DFT results

At the PBEsol on rescaled r2SCAN geometries (VASP) level, substitutional N on the Sb site at the (111) intrinsic stacking fault in aluminium antimonide (No. 216) (charge state 0) (remark: not checked against measurements) shows a segregation energy (on the site nearest the fault plane, negative if bound) of -0.005 eV and a segregation energy (on the site near the fault that is lowest in r2SCAN, but not in this method, negative if bound) of 0.008 eV.
According to r2SCAN on HSE06 geometries, silicon-site zinc (Zn$_\text{Si}$) in zinc blende Si$_{0.5}$Ge$_{0.5}$ (an ordered alloy, charge 0, spin 1, about C3v symmetry, nucleus: Ge with 4 Si at 2.40 to 2.41 Å, 3.91 Å from the atom with the most spin, mean of 6 alike) (remark: probably depends on the cell's size; the isotropic part lacks core polarization) has an isotropic ⁷³Ge hyperfine coupling a of -1.65 MHz and an axial ⁷³Ge hyperfine coupling b (A∥ = a + 2b) of -0.82 MHz.
According to r²SCAN, near-interface Ge dangling bond (back bonds: 2 Ge, 1 O) in Al$_2$O$_3$ on Ge(001) (0.3 Å into the Ge from interface 2, the lower (001) face of Ge against Al2O3, total charge 0, reaction: Ge-H + HF → Ge-F + H2) (remark: one path at one site in one model; the reactants have a lower arrangement; not checked against measurements) has a forward barrier of 1.28 eV.
At the r2SCAN molecular dynamics level, the O knock-on in disilicon dinitride oxide (sinoite lattice with c < b < a, 2-fold Si-coordinated site, cell size 200 atoms, temperature 0 K, [-0.39 1 -0.21] knock-on, 48° off the vector to a bonded neighbour, N atom 2.6 Å ahead with a lateral offset of 0.6 Å, one simulation with 22.6 eV transferred to the struck atom) shows a potential energy over the perfect crystal's (at 2.73 fs) of 2.33 eV, a potential energy over the perfect crystal's (at 4.1 fs) of 4.31 eV, a potential energy over the perfect crystal's (at 5.52 fs) of 5.35 eV, a potential energy over the perfect crystal's (at 8.61 fs) of 6.63 eV, a potential energy over the perfect crystal's (at 12.83 fs) of 10.50 eV and a potential energy over the perfect crystal's (at 18.96 fs) of 12.56 eV.